According to scalar-relativistic Hartree-Fock, an isolated pair of neutral Hf and Pt atoms (lowest electronic state found, relative to the separate atoms) (remark: not checked against measurements) has an interaction energy at a separation of 1 Å of 284.4 eV.
According to scalar-relativistic Hartree-Fock, a two-atom system of uncharged Rb and Pb in free space (lowest electronic state found, relative to the separate atoms) (remark: not checked against measurements; lacks spin-orbit coupling, which matters here) has an interaction energy at a separation of 1.8 Å of 16.92 eV, an interaction energy at a separation of 2 Å of 9.267 eV, an interaction energy at a separation of 2.2 Å of 5.166 eV, an interaction energy at a separation of 2.4 Å of 2.587 eV, an interaction energy at a separation of 2.6 Å of 0.974 eV and an interaction energy at a separation of 2.8 Å of 0.017 eV.
According to scalar-relativistic r2SCAN, a two-atom system of uncharged Sb and W in free space (lowest electronic state found, relative to the separate atoms) (remark: not checked against measurements) has an interaction energy at a separation of 0.4 Å of 8261.9 eV, an interaction energy at a separation of 0.45 Å of 5703.5 eV, an interaction energy at a separation of 0.5 Å of 4065.0 eV, an interaction energy at a separation of 0.6 Å of 2217.6 eV, an interaction energy at a separation of 0.7 Å of 1268.8 eV and an interaction energy at a separation of 0.8 Å of 747.0 eV.
At the scalar-relativistic MP2 level, a two-atom system of uncharged Si and Ta in free space (lowest electronic state found, relative to the separate atoms) (remark: not checked against measurements; lacks spin-orbit coupling, which matters here) shows an interaction energy at a separation of 1.6 Å of 6.094 eV, an interaction energy at a separation of 2 Å of -2.434 eV and an interaction energy at a separation of 2.2 Å of -2.801 eV.